Simulation summary

rhombohedral CuIrS2 (space group R-3m, No. 166)
functional: r2SCAN
elastic modulus c11: 177 GPa
elastic modulus c12: 68.4 GPa
elastic modulus c13: 90.3 GPa
elastic modulus c33: 301 GPa
elastic modulus c44: 12.5 GPa
elastic modulus c14: -1.8 GPa

triclinic C10H12O14Y2 (space group P-1, No. 2)
functional: r²SCAN+rVV10
elastic modulus c45: -5.1 GPa
elastic modulus c46: -1.6 GPa
elastic modulus c56: 5.0 GPa

MnFe3Si4 (space group R3)
functional: r2SCAN
elastic modulus c15: -2.8 GPa

rhombohedral InMn2O6Ta (space group R3, No. 146)
functional: r²SCAN+U
elastic modulus c15: -6.0 GPa

orthorhombic AsPd2 (space group Cmc21, No. 36)
functional: r2SCAN
elastic modulus c11: 121 GPa
elastic modulus c12: 104 GPa
elastic modulus c13: 124 GPa
elastic modulus c22: 182 GPa
elastic modulus c23: 107 GPa
elastic modulus c33: 229 GPa

monoclinic Mg5Pt6Y (space group P2/m, No. 10)
functional: r2SCAN
elastic modulus c46: 10.6 GPa

SrCaAs2O7 (space group P-1)
functional: r2SCAN
elastic modulus c44: 28.9 GPa
elastic modulus c55: 40.7 GPa
elastic modulus c66: 27.0 GPa
elastic modulus c14: -0.9 GPa
elastic modulus c15: -4.5 GPa
elastic modulus c16: -2.9 GPa

Sc4SnN3 (space group P63/mmc)
functional: r2SCAN
elastic modulus c11: 314 GPa
elastic modulus c12: 82.9 GPa
elastic modulus c13: 67.1 GPa
elastic modulus c33: 296 GPa
elastic modulus c44: 99.9 GPa

monoclinic Ag2Ca2Mg3 (space group C2/m, No. 12)
functional: r2SCAN
elastic modulus c46: 0.6 GPa

NdMn4Al8 (space group I4/mmm)
functional: r2SCAN
elastic modulus c11: 230 GPa
elastic modulus c12: 27.2 GPa
elastic modulus c13: 33.2 GPa
elastic modulus c33: 189 GPa
elastic modulus c44: 72.5 GPa
elastic modulus c66: 63.5 GPa

LuMoO4Br (space group P-1)
functional: r2SCAN
elastic modulus c45: 1.2 GPa
elastic modulus c46: 1.4 GPa
elastic modulus c56: 5.7 GPa

monoclinic La6P2S3Se (space group C2/m, No. 12)
functional: r²SCAN+rVV10
elastic modulus c46: -12.3 GPa

tetragonal GeScTb (space group I4/mmm, No. 139)
functional: r2SCAN
elastic modulus c11: 131 GPa
elastic modulus c12: 48.0 GPa
elastic modulus c13: 38.4 GPa
elastic modulus c33: 179 GPa
elastic modulus c44: 48.2 GPa
elastic modulus c66: 67.7 GPa

tetragonal HfIn3Pd4 (space group I4/mmm, No. 139)
functional: r2SCAN
elastic modulus c11: 223 GPa
elastic modulus c12: 79.9 GPa
elastic modulus c13: 122 GPa
elastic modulus c33: 176 GPa
elastic modulus c44: 67.9 GPa
elastic modulus c66: 22.6 GPa

orthorhombic Co2F2O3Te (space group Pnma, No. 62)
functional: r²SCAN+U
elastic modulus c44: 43.8 GPa
elastic modulus c55: 40.0 GPa
elastic modulus c66: 48.1 GPa

orthorhombic Al2Ga2Mg3 (space group Immm, No. 71)
functional: r2SCAN
elastic modulus c44: 24.1 GPa
elastic modulus c55: 18.7 GPa
elastic modulus c66: 25.2 GPa